First-principles data

HfZrO4 (space group Pc), Y on Hf's site, polar orthorhombic phase, Hf and Zr in alternate (001) planes, charge 0, spin 1/2, about C1 symmetry, nucleus: Hf with 7 O at 2.09 to 2.21 Å, 2.13 Å from the atom with the most spin
functional: PBEsol on HSE06 geometries
remark: a lower, rearranged state exists; the defect's images may have set the spin's place; the isotropic part lacks core polarization
isotropic ¹⁷⁷Hf hyperfine coupling a: -13.7 MHz
axial ¹⁷⁷Hf hyperfine coupling b (A∥ = a + 2b): -0.39 MHz

hydroxylated α-Al2O3(0001), with 15.3 bridging OH per nm², band of the O-C stretch of CH3 bonded to O (2 modes per cell) at the reacting site after the step O-H* + SiPh(OMe)3 → O-SiPh(OMe)2* + MeOH, 1.4 nm² cell
functional: rev-vdW-DF2
remark: the product may have lower forms
mean length of the stretching bonds: 1.430 Å

zinc-blende indium phosphide, C_P–Sn_In center, most favourable atomic arrangement for each defect charge
functional: r²SCAN
relaxation volume (charge 0): -22.8 Å³
slope of the formation energy with tensile biaxial strain in the (001) plane (charge 0): 88 meV/%
slope of the formation energy with tensile strain under uniaxial stress along [110] (charge 0, minimum over orientations): 42 meV/%
slope of the formation energy with tensile strain under uniaxial stress along [110] (charge 0, maximum over orientations): 46 meV/%

a free-standing (001) film of 6 cation layers cut from polar orthorhombic (Pca21) Hf0.5Zr0.5O2, polar axis c, Hf and Zr in alternate planes, 1×2 cell, with 2 × (OH⁻ added on the positive face and H⁺ added on the negative face), doped with 2 Sc for Hf and 1 O vacancy per 53 Å² cell, dopants in the middle layers
functional: r²SCAN+rVV10
remark: not checked against measurements
mean effective coordination number of Sc: 5.7
mean bond length of Sc: 2.132 Å
mean Bader charge of Sc: 2.11 e
shortest distance from Sc to Sc: 3.34 Å
shortest distance from Sc to O vacancy: 2.01 Å
mean change in the bond vectors far from the dopants: 0.14 Å

4H-silicon carbide, Os_Si, 4H polytype, charge +2, spin 1, on the quasi-cubic site of Si, about C3v symmetry, nucleus: Si with 4 C at 1.86 to 1.94 Å, 3.11 Å from the atom with the most spin, mean of 3 alike
functional: HSE06
remark: the isotropic part lacks core polarization
principal ²⁹Si hyperfine value (smallest in size): -16.6 MHz
principal ²⁹Si hyperfine value (middle in size): -17.0 MHz
principal ²⁹Si hyperfine value (largest in size): -25.7 MHz

a-InGaZnO (In:Ga:Zn = 3:2:1), O atom (bonded to 2 In, 1 Ga and 1 Zn; to 1 In, 1 Ga and 1 Zn without the defect; 3.93 Å from the defect) at an O vacancy with one H 2.3 Å away (charge -1; as H on metal; the missing O was bonded to 2 In and 2 Ga; the metals nearest to the vacant site are In at 1.8 Å, Ga at 2.2 Å, In at 2.4 Å, Ga at 2.4 Å and In at 2.8 Å)
functional: HSE06 on r²SCAN geometries
remark: such values missed their lab check; a learned potential made the glass; metals trap two of the electrons, and in HSE06 such forms are almost never as stable as charge +1
quadrupole coupling C_Q of ¹⁷O: -2.59 MHz

HF2⁻ attack on a MoO2(OH)-OMoO2OH cluster representing MoO3 with Mo–O bond rupture in aqueous medium, 4 additional explicit waters, etchant concentration 1 mol/L, via initial coordination of the entering group to the metal
functional: ωB97M-V/C-PCM//B3LYP-D4
remark: this method missed its lab check; the metal has fewer neighbors than in many solids, so may react far more easily than its film; the metal may hold too few waters; ωB97M-V's barriers on metals are below measured ones; forms with a further bridge, which can be much lower, were left out
Gibbs energy barrier at 25 °C (largest rise from the reactants or any minimum reached first): 37.5 kJ/mol
log10 of the Eyring rate per bond in s⁻¹ (25 °C, 1 mol/L of etchant): 6.2

wurtzite ZnO (space group P63mc), Pd on Zn's site, in its lowest form at each charge
functional: HSE06
remark: not checked against measurements
transition level above the valence band top at a hydrostatic volume change of -1.5% (0/-1): 2.458 eV
transition level above the valence band top at a hydrostatic volume change of +1.5% (0/-1): 2.441 eV
transition level above the valence band top at -2% biaxial strain in the (001) plane (0/-1): 2.447 eV
transition level above the valence band top at +2% biaxial strain in the (001) plane (0/-1): 2.441 eV
transition level above the valence band top at -1% strain under uniaxial stress along [100] in the most favourable orientation (0/-1): 2.440 eV
transition level above the valence band top at +1% strain under uniaxial stress along [100] in the most favourable orientation (0/-1): 2.442 eV